compound; case; method; remark; result
unsupported (001) nanosheet comprising 6 cationic layers of t-HfO2 (P42/nmc); indexed on a 3.6 × 3.6 × 5.2 Å cell, with 2 × (O added as a peroxide) on each face per 25 Å² cell; r²SCAN+rVV10; "not checked against measurements; it may have no barrier to the lower form; only metastable"; "mean cation–O bond length for 4-coordinate O on the lower-vacuum-level side 2.21 angstrom; mean Bader partial charge of O with cation coordination number 4 at the lower-vacuum-level termination -1.30 e; mean bond length of peroxide O bound to 2 cations (at the face with the lower vacuum level) 2.27 Å; mean Bader charge of peroxide O bound to 2 cations (at the face with the lower vacuum level) -0.68 e"
free-standing Hf0.5Zr0.5O2 slab (parent phase: polar orthorhombic Pca21, orientation: (111), cation layers: 5); polar axis c, Hf and Zr in alternate planes, with 1 × (F⁻ added on the positive face and O replaced by F on the negative face) per 45 Å² cell; r²SCAN+rVV10; not checked against measurements; "average bond length d_avg of O coordinated to 4 metal atoms at the surface with positive polarization charge 2.18 angstrom; average Bader charge of 4-fold coordinated O on the positive polar surface -1.35 e"
free-standing ZrO2 slab (parent phase: polar orthorhombic Pca21, orientation: (001), cation layers: 2); polar axis c, with 1 × (F⁻ added on the positive face and O replaced by F on the negative face) per 27 Å² cell, faces named by its polarization as cut; r²SCAN+rVV10; "not checked against measurements; the film left that phase as it relaxed, and what it became depends on the search"; "average bond length d_avg of O coordinated to 4 metal atoms at the surface with positive polarization charge 2.21 angstrom; average Bader charge of 4-fold coordinated O on the positive polar surface -1.35 e"
free-standing θ-Al2O3(001) slab (C2/m) with 6 cation layers; indexed on a 11.8 × 2.9 × 5.6 Å cell, 2×1 cell, with 1 NH3 taken up on each face per 34 Å² cell; r²SCAN+rVV10; not checked against measurements; "average metal–oxygen bond distance for surface O bonded to 4 cations 1.93 angstrom; mean Bader charge of 4-coordinate oxygen at the surface -1.68 e; average bond length of surface OH bridging 2 metal atoms 1.83 angstrom; mean QTAIM charge of surface OH with 2 nearest-neighbour cations -0.89 e"